Calculated properties

formula, symmetry, case, theory, lowest zone-center optical phonon frequency (negative if imaginary) [cm⁻¹]
rock-salt titanium nitride, No. 225, "ε_biax = +1.5% in the (110) plane, all other strains zero", GFN1-xTB (tight binding), 245.8
InAlSb2, P3m1, +0.5% biaxial strain in the (0001) plane, PET-OMAD-S+D3(BJ) (machine-learned potential), 35.32